Calculated properties

Calculations on a (11-20)-oriented surface of PtSrBaSi (R3m, rhombohedral) (10.7 Å film) with r2SCAN+SOC yield a density of states within about 0.2 eV of the Fermi level of 0.738 states/eV per atom.
Calculations on lutetium replacing indium in CuAl2-type In2Ag (1 in 16) with DFT-r2SCAN yield a substitution energy of -0.97 eV.
With r2SCAN+D3(BJ), we obtain for AgScSe2 (P2_12_12_1, orthorhombic) (remark: doubtful: it includes the strain energy of another functional's geometry) a formation energy of -1.28 eV/atom.
Calculations on a (100)-oriented surface of CrWB2 (I4_1md, tetragonal) (6.0 Å film) with DFT-PBEsol yield a density of states within about 0.2 eV of the Fermi level of 0.713 states/eV per atom.
With DFT-r2SCAN, we obtain for Al3InSbAs3 (P1, triclinic) a volume of 25.7 Å³/atom.
With DFT-HSE06, we obtain for Au substituting for Pt (site 3 of 5) in Pt7Cu5 (C2) (1 in 21) a density of states within about 0.4 eV of the Fermi level of 0.549 states/eV per atom.
Calculations on RbK2Cs3S6 (Imm2, orthorhombic) with DFT-PBEsol yield a shear modulus (Hill average) of 4.36 GPa, a Young's modulus (Hill average) of 11.87 GPa, a highest zone-centre vibration of the computed cell of 484.5 cm⁻¹, an energy of mixing from CsRbS2 and CsKS2 in the Imm2 structure of -0.102 meV/atom, a Poisson's ratio (Hill average) of 0.362 and a longitudinal speed of sound in a polycrystal of 2.695 km/s.
Calculations on the (100) surface of PuCu2Si2 (I4/mmm) (5.9 Å film) with DFT-HSE06 (remark: not the ground state) yield a work function of 4.01 eV.
Calculations on In3Cu8Hf (P1, triclinic) with HLE17 yield a density of states within about 0.4 eV of the Fermi level of 0.321 states/eV per atom.
With DFT-r2SCAN, we obtain for Mo5V4 (C2/m, monoclinic) a formation energy of -0.14 eV/atom.
Calculations on a neutral Ta-on-Li antisite in LiTaCoAl (F-43m) (32-atom cell) with r2SCAN+rVV10 yield a net spin moment of the cell of 2 μB and a largest spin moment on one atom of 0.636 μB.
With TM, we obtain for the neutral yttrium vacancy in ScYK2Te4 (P2/m, monoclinic) (32-atom cell) (remark: doubtful: the moment doesn't fit the electron count, so bands are partly filled on this k-mesh) a net spin moment of the cell of 2 μB and a largest spin moment on one atom of 0.221 μB.
Calculations on Rb2RhCo2S4 (Fmmm) with PET-OMat-S (machine-learned potential) yield a formation energy of -0.69 eV/atom.
With mBEEF, we obtain for Al2YInN4 (P3m1, trigonal) (under +3% of biaxial strain in the (0001) plane (on the ordered crystal's own axes)) a theoretical widest gap near the Fermi level of 1.814 eV and a theoretical gap between filled and empty levels of 1.814 eV.
With DFT-r2SCAN, we obtain for Ir2FeTi3 (P4/mmm, tetragonal) a density of states within about 0.4 eV of the Fermi level of 0.711 states/eV per atom.
Calculations on the neutral oxygen vacancy (next to 1 Se) in CaH4SeO6 (C2/c, monoclinic) (24-atom cell) with DFT-PBEsol yield a theoretical widest gap near the Fermi level of 3.603 eV and a theoretical gap between filled and empty levels of 3.603 eV.